{"compound": "cubic Cu₆CrO₈", "space_group": "Fm-3m, no. 225", "method": "r2SCAN+U+rVV10", "net magnetic moment μ [μB per atom]": 0.00}
{"compound": "(31-1) monoclinic Mn₃Ga₂Al₂ surface", "space_group": "C2/m, no. 12", "method": "r2SCAN", "surface energy [J/m^2]": 1.24}
{"compound": "NaAlPH", "space_group": "P3m1", "method": "r2SCAN", "density ρ [g/cc]": 1.94, "energy above the lowest-energy combination of other phases [meV atom⁻¹]": 20, "atomisation energy per atom [eV atom⁻¹]": 3.17}
{"compound": "rhombohedral Na₂(BH₄)F", "space_group": "R3m, no. 160", "method": "r2SCAN", "net magnetic moment μ [μB per atom]": 0.00}
{"compound": "(100) monoclinic Ho₂NiSi surface", "space_group": "P2₁/m, no. 11", "system": "nonmagnetic calculation", "method": "r2SCAN", "surface energy [J/m^2]": 0.93}
{"compound": "monoclinic SnSb₄Te", "space_group": "P2/m, no. 10", "method": "r2SCAN+rVV10", "incompressibility [GPa]": 58}
{"compound": "(310) cubic CsSrCl₃ surface", "method": "r2SCAN+rVV10", "remark": "perhaps lowered by a distortion", "surface energy [J/m^2]": 0.33}
{"compound": "monoclinic BaSnS₂", "space_group": "P2₁/c, no. 14", "method": "HSE06", "formation energy [eV atom⁻¹]": -1.42}
{"compound": "rhombohedral La₃YO₆", "space_group": "R-3, no. 148", "method": "SCAN", "mean atomic volume [Å^3/atom]": 17.4}
{"compound": "orthorhombic Mg₃V₂O₈", "space_group": "Cmce, no. 64", "method": "DD-r2SCANH", "calculated band gap [eV]": 6.30, "lab value": "optical gap 3.85 eV (fundamental absorption boundary, optical absorption)"}
{"compound": "(010) orthorhombic Ba₂InSbS₅ surface", "space_group": "Pnma, no. 62", "method": "r2SCAN+rVV10", "surface energy [J/m^2]": 0.44}
{"compound": "tetragonal ScMn₂Ga₅", "space_group": "I4/mmm, no. 139", "method": "r2SCAN", "mean atomic volume [Å^3/atom]": 15.5}